DFT results

TlCuCd2As2Se6 (#121)
functional: r2SCAN
magnetic moment: 0.0 μB/atom

Li2SnS2 (#164)
functional: r2SCAN
formation energy per atom: -1.0 eV atom⁻¹

GdB3O6 (gadolinium metaborate) (#167)
functional: r2SCAN
lowest Γ-point optical vibrational wavenumber: -133 cm-1

Ta7O16(BO3) (#6), temperature: 300
functional: Boltzmann equation in r2SCAN
orientation-averaged phonon thermal conductivity at 300 K from r²SCAN Boltzmann transport calculations: 3.52 W/mK
lattice thermal conductivity along the least conductive direction at 300 K (r2SCAN): 1.34 W/mK
κL,max/κL,min (r2SCAN, 300 K): 5.6
r2SCAN average phonon linewidth-to-frequency ratio at 300 K: 4.8 %
fractional contribution of intermode tunnelling to κph at T = 300 K from the phonon Boltzmann equation in r2SCAN: 24.13 %

Sc3S4 (#221)
functional: r2SCAN
volume per atom: 20 Å³ per atom

diindium pentatelluride(I), (023) face
functional: r2SCAN+rVV10
remark: may be polar
surface energy: 0.3 J/m2

Mg3MoO6 (#148)
functional: r2SCAN
ρ: 4.07 g/cc
decomposition energy (negative if stable): 61 meV/atom
cohesive energy (E_coh): 5.40 eV atom⁻¹

La3SbO3 (#15)
functional: r2SCAN
magnetic moment: 0.0 μB/atom

YBiB15C11N15H26Te3 (#1)
functional: r2SCAN with spin-orbit coupling
r2SCAN spin splitting at the valence band maximum: 0.000 meV
VBM k-linear spin-splitting strength (r2SCAN+SOC): 0.04 eV Å
Rashba contribution to the spin texture at the valence band edge (r2SCAN): 0.00 %
conduction-band-edge spin splitting calculated with r²SCAN: 87 meV
linear-in-k spin-splitting parameter of the conduction band edge from r²SCAN: 1.51 eV Å

Rb4Re2O9 (P1)
functional: r2SCAN
remark: without LO-TO splitting
highest optical phonon frequency at Γ: 924 cm-1

B2SbP (#122)
functional: r2SCAN
formation energy per atom: 0.0 eV atom⁻¹

(ClF2)(PF6) (P-1)
functional: r2SCAN+rVV10
formation energy per atom: -2.0 eV atom⁻¹
expt.: (ClF2)(PF6) (phase not stated): formation enthalpy = -436.7 kcal/mol, or -1.894 eV/atom (298 K)

BaNi2 (#11)
functional: r2SCAN+rVV10
formation energy per atom: 0.1 eV atom⁻¹

Rb2Hf3O6(O2) (P-1), (001) surface
functional: r2SCAN
ionisation energy: 3.1 eV

Ca3ThGe4 (Pmm2)
functional: Meep, on r2SCAN
ER of the wire-grid polarizer (WGP) at 365 nm: 32.5 dB
WGP transmittance at 365 nm: 65 %

YTaRu4SnGe (#123)
functional: r2SCAN
volume per atom: 16 Å³ per atom